HSE06 predicts that N_O defect near the interface between amorphous Al2O3 and the amorphous InGa3Zn2O8 beneath it (distance to interface 1 = 0.2 Å, in a-InGa3Zn2O8, nearest neighbors 1 × Al, 1 × Ga, 1 × Zn) (remark: one site in one model; this method missed its lab check) has an isotropic part of the 14N hyperfine tensor at the atom with the largest spin, charge state 0 of 28.6 MHz.

PBEsol predicts that Co diffusion along the (11-24)[1-100] symmetric tilt grain boundary in hcp Ru (remark: the same calculation in r2SCAN missed its lab check) has an excess energy of Co on a substitutional site over the most favorable Co configuration there of 0.00 eV, an energy of the Co_Ru–V_Ru pair relative to the most stable Co state there of 1.48 eV and an energy penalty for Co as an interstitial or interstitialcy relative to its most stable state there of 0.24 eV.

DD-PBE0 on HSE06 geometries predicts that the (C_Al–Mg_Al) defect complex in corundum (Al2O3) (charge +3, spin 3/2, about C1 symmetry, nucleus: O with 4 Al at 1.88 to 2.07 Å, 4.59 Å from the atom with the most spin) (remark: the ground state is unsure) has a ¹⁷O isotropic hyperfine coupling constant of -12.3 MHz, an anisotropic part b of the ¹⁷O hyperfine interaction (A∥ = a_iso + 2b) of -12.7 MHz, a quadrupolar coupling constant χ of oxygen-17 of -2.08 MHz and a Voronoi spin population of the atom of 0.220 electrons.

r2SCAN gives an O atom (bonded to 2 Ga and 1 Zn at 1.86 to 1.96 Å) in amorphous In-Ga-Zn oxide (In:Ga:Zn = 1:3:6) (defect-free, quenched sample 8) (remark: such values missed their lab check; a learned potential made the glass) a ¹⁷O C_Q of 5.35 MHz and a quadrupolar asymmetry parameter η_Q of 0.41.

rev-vdW-DF2 predicts that the band of the torsion of OH bonded to Hf (mixed with the motion of the slab's own bonds; one mode per cell) at the reacting site before the step O-H* + TaCl5 → O-TaCl4* + HCl on hydroxylated m-HfO2(-111) surface (OH coverage: 2.3 nm⁻² terminal, 2.3 nm⁻² bridging) (supercell cross-section 1.3 nm²) (remark: such values missed their lab check in r2SCAN+rVV10; less sure, as it couples to atoms that were held) has a harm. freq. of 544 1/cm.

r²SCAN ΔSCF predicts that Mg on Ti's site next to Nb on Ti's site in tetragonal SrTiO3 (I4/mcm) (charge -1, atom: O with 1 Nb at 1.90 Å, 1 Mg at 2.01 Å and 4 Sr at 2.64 to 2.94 Å, 1.9 Å from the defect) (remark: such values missed their lab check) has a ΔE_B(O 1s) relative to the same site in the perfect lattice of 0.17 eV, an O 1s core-level binding energy shift relative to the average over O sites in the perfect crystal of 0.16 eV, an O 1s initial-state CLS vs. the equivalent site in defect-free bulk of -0.04 eV and a screening contribution to the O 1s binding-energy shift with respect to the corresponding site in the pristine crystal of 0.21 eV.

PBEsol on HSE06 geometries predicts that the (Au_Si–S_Si) defect complex in Si (charge 0, spin 1/2, about Cs symmetry, nucleus: Au with 3 Si at 2.35 to 2.38 Å and 1 S at 2.77 Å, part of the defect and with the most spin) (remark: transition-metal guests' couplings missed their lab check; the orbital term is left out, and may be large) has an isotropic hyperfine parameter a for ¹⁹⁷Au of -14.9 MHz and a gold-197 anisotropic hf parameter b (A∥ = a + 2b) of 15.6 MHz.

HSE06-D3(BJ) on r²SCAN+rVV10 geometries gives one S atom on suspended graphene with a hexavacancy whose 6 rim carbons are each passivated by one F (remark: r2SCAN+rVV10 missed the one such barrier measured; the atom probably desorbs more easily than it passes; partly strain, at r2SCAN+rVV10's lattice constant) an energy barrier from its landing spot through the sheet to the opposite side of 2.29 eV.

r²SCAN ΔSCF predicts that an Al atom (bonded to 1 Cl at 2.24 Å and 8 Ti at 2.66 to 3.20 Å; bonded to the added Cl; 0.3 Å into the electrode from the electrode's outer plane) at Cl on O's site (1.9 Å into the amorphous HfO2 from the electrode's outer plane) in a stack of amorphous HfO2 between Ti3AlC(001) electrodes (remark: atoms' shifts narrowly missed their lab check; one small model of the interface; the stack's own moments are left out) has a Fermi-level-referenced Al 2p binding energy (calibrated with one measured line) of 72.58 eV.

r²SCAN+rVV10//rev-vdW-DF2 gives the reaction Mo(C6H6)2* → Mo(cyclo[CCHCHCHCHCH])(C6H6)* + H* on Mo/Si-terminated tetragonal MoSi2(110) (remark: this method puts whole depositions too far uphill) a surface reaction energy ΔE, each adsorbate in its own cell of -1.85 eV.

ωB97X-D3(BJ) predicts that the transition state of the gas-phase protolysis MoO2Cl2 + CH3C(O)OH → MoO2(CH3C(O)O)Cl + HCl (via the spin-singlet route) has an interatomic distance R(Mo-Cl) of the cleaving bond of 2.92 Å, a MBO of the breaking Mo–Cl bond of 0.34, an interatomic distance R(H-O) of the cleaving bond of 1.59 Å, a MBO of the breaking H–O bond of 0.13, a length of the developing molybdenum–oxygen bond of 1.94 Å and a forming-bond Mo-O Mayer BO of 0.65.

harmonic transition-state theory on optB88-vdW//rev-vdW-DF2 predicts that the reaction TiCpCl3* → TiCpCl2* + Cl* on Si-terminated C54-TiSi2(111) precovered with 8.8 Cl per nm² (cell cross-section 1.36 nm^2) (remark: the same calculation in rev-vdW-DF2 missed its lab check on clean surfaces' barriers; the surface itself rearranges; the layer rearranges into a lower form than its reference; the layer has a lower arrangement that the search missed; counts from the reactant's rearranged layer; the top may be too high, as its layer is in a higher form than the reactant's; the search may have missed a lower arrangement of the layer; may include a further rebuilding of the surface; no saddle, and the path may rise further; may be too fast, as any rise to the separated fragments isn't counted) has a log10 of the forward rate constant in s⁻¹ at 200 °C of -11.0, a log10 of the forward rate constant in s⁻¹ at 300 °C of -7.1 and a log10 of the forward rate constant in s⁻¹ at 400 °C of -4.3.

r2SCAN gives Mn_Ge at a Lomer edge dislocation in cubic Ge (Fd-3m) (Burgers vector 1/2⟨110⟩, line along ⟨110⟩, glide plane (001), core structure: 5/7 ring, one defect per 16.1 Å of line) (remark: this method missed its lab check in Si; the crystal between the cell's cores is strongly sheared) an E_b to the dislocation (q = -2, E_b > 0 attractive) of 1.41 eV.

r²SCAN on HSE06 geometries predicts that Ca on Y's site next to N on O's site in cubic Y2O3 (Ia-3) (charge -1, spin 1/2, on the Y site with 6 O at a mean 2.28 Å, about C1 symmetry, nucleus: Y with 5 O at 2.25 to 2.37 Å and 1 N at 2.30 Å, 2.3 Å from the atom with the most spin) (remark: the isotropic part lacks core polarization) has a ⁸⁹Y Fermi contact coupling a_iso of 8.47 MHz and a ⁸⁹Y dipolar hyperfine coupling constant T (A∥ = A_iso + 2T) of -0.41 MHz.

LAK with a full core hole on r²SCAN geometries gives an O atom (neighbours Ga at 1.98 Å (which has 5 O), Zn at 2.02 Å (6 O), In at 2.22 Å (5 O), In at 2.30 Å (6 O)) in amorphous oxide with a metal composition of In:Ga:Zn = 2:1:3 (sample 3, generated by quenching, no defect introduced, smeared by 1 eV, energy axis anchored to the peak position measured for ZnO) (remark: such values missed their lab check; a learned potential made the glass) an O K-edge onset energy (σ = 0.25 Mb) of 531.63 eV, an O K-edge absorption centroid position in the 528–548 eV window of 538.47 eV, a photon energy of the 1st of 3 absorption maxima at the oxygen K edge of 533.0 eV, an absorption peak position E_peak at the O K edge (peak 2 of 3) of 535.3 eV and an O K-edge XANES peak position (peak 3 of 3) of 539.3 eV.

PBEsol ΔSCF on r²SCAN+rVV10 geometries gives a surface Al atom (bonded to F and 3 N; 1.7 Å below the adsorbate-free surface's top heavy atom; one of 2 alike) beside intact adsorbed WF6 on AlN (0001) face with adsorbed fluorine (F/top-layer Al atomic ratio = 0.75) (coverage 1.00 × 10¹⁴ cm⁻²) (remark: its lab check passed, but had no case like this; the slab has an unscreened polarization field; the slab's own field lowers the top's lines by roughly 0.55 eV against the substrate's; its calibration, in a metal, may not carry over; a bond of the surface opens) an Al 2p3/2 core-level binding energy (CLBE, from the surface's pre-adsorption vacuum level, aligned to one measured peak) of 79.53 eV.